Calculated properties

Formula & Case & Method & Remark & Result \\
\hline
thermal ALD of Ti5Si3 on Si/Ti-terminated Ti5Si3(0001) from TiCpCl3, then SiHCl3, then H2 & doses: 10 Pa for 2 s then 100 Pa for 10 s then 100 Pa for 10 s, with 5 s purges & a mean-field microkinetic model on optB88-vdW//rev-vdW-DF2 (worse than guessing on published processes) & this model missed its lab check; the model has no sink for the precursor's carbon, so any that stays limits growth; some by-products' volatility is assumed; no growth of Ti5Si3, with solid TiCl3 favoured; that may be false, as this functional puts deposition too far uphill & net growth per cycle of silicon at a deposition temperature of 100 °C 0.00 atoms/nm²; net growth per cycle of titanium at a deposition temperature of 100 °C 0.00 atoms/nm² \\
thermal ALD of TiSi2 on Si-terminated C49-TiSi2(021) (axes a < c < b) from Ti(N(CH3)2)3Cp, then Si3H8 & doses: 10 Pa for 2 s then 100 Pa for 10 s, with 5 s purges & a mean-field microkinetic model on r2SCAN+rVV10//rev-vdW-DF2 (worse than guessing on published processes) & this model missed its lab check; the model has no sink for the precursor's carbon, so any that stays limits growth; no growth of TiSi2, with solid SiC favoured; that may be false, as this functional puts deposition too far uphill & net growth per cycle of silicon at a deposition temperature of 200 °C 0.00 atoms/nm²; net growth per cycle of titanium at a deposition temperature of 200 °C 0.00 atoms/nm²; net growth per cycle of silicon at a deposition temperature of 300 °C 0.00 atoms/nm²; net growth per cycle of titanium at a deposition temperature of 300 °C 0.00 atoms/nm²; net growth per cycle of silicon at a deposition temperature of 400 °C 0.00 atoms/nm²; net growth per cycle of titanium at a deposition temperature of 400 °C 0.00 atoms/nm² \\
TiSi thermal ALD on TiSi(210), Si-terminated (axes b < c < a), dosing TiI4, then SiHCl3, then H2 & doses: 10 Pa for 2 s then 100 Pa for 10 s then 100 Pa for 10 s, with 5 s purges & a mean-field microkinetic model on r2SCAN+rVV10//rev-vdW-DF2 (worse than guessing on published processes) & this model missed its lab check; some by-products' volatility is assumed; no growth of TiSi, with solid TiCl3 favoured; that may be false, as this functional puts deposition too far uphill & net growth per cycle of silicon at a deposition temperature of 100 °C 0.00 atoms/nm²; net growth per cycle of titanium at a deposition temperature of 100 °C 0.00 atoms/nm² \\